DFT results

Formula & Symmetry & System & Theory & Remark & Result \\
\hline
TiPtS$_2$Se$_2$ & P2/m, #10 & - & rVV10 & - & atomic volume 21 Å³/atom \\
stannite-type Cu$_2$ZnGeTe$_4$ & - & (100) in-plane biaxial strain of -1% & DFT (r2SCAN) & - & strain energy E$_s$ 1.310 meV/atom; ⟨σ$_∥$⟩ (tension positive) -0.749 GPa \\
CdZnTe2 & Cm & +1.5% biaxial strain in the (001) plane & HSE06@PBE & - & computed lowest direct bandgap 1.562 eV \\
Al3N2P & P3m1 & - & PET-OMat-S (machine-learned potential) & without LO-TO splitting & highest-frequency Γ mode without LO–TO splitting 764 cm-1 \\